DFT results

According to an optimally tuned hybrid with spin-orbit coupling, ordered AgIn0.5Al0.5Te2 (I-4) has a computed energy gap of 1.60 eV.